Calculated properties

optB88-vdW//rev-vdW-DF2 predicts that the reaction Rh(C2H4)2(Cp)* → Rh(cyclo[CCHCHCHCH])(C2H4)2* + H* on Rh(211) precovered with 1.7 (Cp) per nm² (1.78 nm² cell) (remark: the same calculation in rev-vdW-DF2 missed its lab check on clean surfaces' barriers; the layer rearranges into a higher form than its reference, and a lower one may exist; the search may have missed a lower arrangement of the layer; the clean surface was searched harder than the layer; the clean surface's value is doubtful) has an ETS(covered) − ETS(clean), both relative to the gas phase of 0.73 eV. r2SCAN+rVV10 gives a Ti atom (in Br4Ti; bonded to 4 Br, and to 4 Mo of the surface) of reacted TiBr4 (split into Br2Ti (on Mo) and 2 × Br (on Mo)) on Mo(110) (clean surface) (coverage 0.89 per nm²) (remark: other products may be lower) a smallest bonded Ti–Br distance of 2.50 Å, a length of the longest titanium–bromine bond of 3.19 Å, a smallest r(Ti–Mo) to a substrate atom of 2.61 Å, a d_max(Ti–Mo_surf) of 2.98 Å and a height relative to the topmost heavy atom of the surface before adsorption of 2.1 Å. CCSD(T)//ωB97X-D3(BJ) gives the gas-phase protolysis Ga(CH3)3 + (CH3)3CNH2 → Ga((CH3)3CNH)(CH3)2 + CH4 an enthalpy of reaction at 298 K of -71.6 kJ mol⁻¹. r2SCAN on HSE06 geometries predicts that fluorine replacing oxygen adjacent to zirconium replacing aluminum (F_{O}–Zr_{Al}) in sapphire (Al2O3) (charge -1, spin 1/2, about C1 symmetry, nucleus: Al with 5 O at 1.81 to 2.06 Å, 2.67 Å from the atom with the most spin) has a ²⁷Al quadrupolar coupling constant of -10.1 MHz and a Voronoi spin population of the atom of 0.086 electrons. PBEsol on rescaled r2SCAN geometries predicts that argon in an interstitial position (Ar_{i}) in Al1 Ir1 (space group #221) (most stable site, Ar next to 4 Al and 2 Ir, Ar taken from Ar gas) (remark: not checked against measurements; the real crystal is probably full of vacancies, unlike this ideal one; the small cell strains the interstitial, raising its energy) has a dissolution energy neglecting zero-point vibrations of 14.02 eV and a ZPE-corrected solution energy (ZPE from r2SCAN) of 14.08 eV. RPBE predicts that a Ge•(Si₂Ge) dangling bond near the relaxed Si0.5Ge0.5(001)/SiO2 boundary (0.5 Å into the Si0.5Ge0.5 from interface 2, total charge 0, reaction: Ge-H → bare Ge + H in a nearby bond) (remark: one path at one site in one model; the climb out of an intermediate well exceeds this barrier; more than one step, with one saddle converged; the products have a lower arrangement; the same calculation in HSE06 missed its lab check) has a backward barrier of 0.22 eV. r²SCAN gives an O atom (bonded to 1 In and 3 Zn; 3.41 Å from the defect) at an O vacancy holding one H (charge +1; as H on metal; the missing O was bonded to 2 In and 1 Zn; nearest metals Zn at 1.8 Å, In at 2.0 Å, In at 2.3 Å, In at 3.2 Å and Zn at 3.5 Å) in a-In-Zn-O (cation ratio In:Zn = 1:2) (remark: such values missed their lab check; a learned potential made the glass) a C_Q (e²qQ/h) of ¹⁷O of 2.24 MHz and an EFG asymmetry parameter η of 0.62. GGA-PBEsol gives Ru substituting for Cu at the Σ5 (310)[001] symmetric tilt grain boundary in θ-CuAl2 (1.1 solute atoms per nm²) (remark: not checked against measurements; may include another fault beside the boundary; the solute's site lies off the boundary plane) an E_seg (best site, relative to the matching site in bulk CuAl2, negative if bound) of -0.02 eV. TASK on r2SCAN geometries gives 4H-SiC (P63mc) with Se on 1.56% of the C sites (7.6×10²⁰ cm⁻³) (periodic array of neutral dopants, site beside 4 Si (hexagonal), at the undoped r2SCAN lattice, site symmetry m, no spin-orbit coupling) (remark: not checked against measurements; another form is close in energy, and other methods may prefer it) a theoretical average in-gap impurity band energy relative to the VBM of 2.21 eV, a theoretical lower edge of the in-gap impurity band relative to the VBM of 1.87 eV, a theoretical upper edge of the in-gap impurity band relative to the VBM of 2.35 eV, a degree of filling of the impurity band in the forbidden gap of 100 %, an in-gap IB weight on Se of 3 % and a combined contribution of the sites adjacent to the Se dopant to the in-gap defect band of 25 %. PBEsol ΔSCF on r2SCAN+rVV10 geometries predicts that a surface Cu atom (bonded to 9 Cu, and to N of the adsorbate; 0.2 Å above the adsorbate-free surface's top heavy atom) beside intact adsorbed SiMe3(NH2) on bare Cu(111) (coverage 1.14 per nm²) (remark: its lab check passed, but had no case like this) has a BE(Cu 2p3/2) relative to the Fermi edge with single-line experimental calibration of 932.51 eV and a Cu 2p3/2 relative binding energy (substrate line set to zero) of -0.31 eV. CCSD(T)//ωB97X-D3(BJ) gives the gas-phase bond fission of ZrCl4(C2H4) yielding ZrCl3(C2H4) + Cl (remark: not checked against measurements) a bond strength (BDE, 0 K) of 4.07 eV. ωB97X-D3(BJ) predicts that the gas-phase abstraction Ni(tmeda)Cl2 + Cl → Ni(CH3N(CH2)CH2CH2N(CH3)CH3)Cl2 + HCl (tmeda: tetramethylethylenediamine) (remark: spin-contaminated) has an entropy of activation at 298 K with respect to the free reactants (doublet channel, 1 bar standard state) of -137.3 J/(mol K) and a zero-point energy correction to the activation enthalpy from separated reactants (doublet pathway) of -17.7 kJ mol⁻¹. PBEsol on rescaled r2SCAN geometries gives a free-standing 0.61 nm diameter [100] nanowire of TaN (space group Fm-3m) (12 atoms per repeat, as Ta6N6, 300 K, current along the wire) (remark: not checked against measurements; partly reconstructed from the ideal cut) a ballistic Landauer conductance at μ − EF = -0.2 eV of 5.50 G₀, a ballistic Landauer conductance at μ − EF = -0.1 eV of 5.06 G₀, a ballistic Landauer conductance at μ − EF = +0.1 eV of 5.12 G₀ and a ballistic Landauer conductance at μ − EF = +0.2 eV of 4.98 G₀. r2SCAN on HSE06 geometries predicts that a substitutional zinc dopant adjacent to sodium in an interstitial position (Zn_{Si}–Na_{i}) in diamond cubic Si (charge 0, spin 1/2, about Cs symmetry, nucleus: Si with 4 Si at 2.35 to 2.36 Å, 3.75 Å from the atom with the most spin, mean of 2 alike) (remark: probably depends on the cell's size) has a Voronoi spin population of the atom of 0.033 electrons. optB88-vdW//rev-vdW-DF2 gives the reaction NiCp(NO)* → Ni(NO)* + (Cp)* on Ni/Si-terminated NiSi(111) precovered with 2.6 H per nm² (1.16 nm² cell) (remark: the same calculation in rev-vdW-DF2 missed its lab check on clean surfaces' barriers; DFT didn't follow the whole path) an ETS − EIS, with the adsorbed reactant as initial state of 0.96 eV, an Ea,app (from the gas-phase reactant) of -1.41 eV and an ETS(covered) − ETS(clean), both relative to the gas phase of 0.27 eV. r²SCAN gives vacancy-mediated migration of bismuth in Co1 Si2 (space group #225) (on Si's site, paired with a vacancy of Si) a q_Bader(Bi) at the transition state of 0.21 e, a μ(Bi) at the transition state of 0 Bohr magnetons, a defect relaxation volume in the saddle-point configuration of 6.8 Å³, a d_min(Bi-Co) at the TS of 2.50 Å and a d_min(Bi-Si) at the TS of 2.74 Å.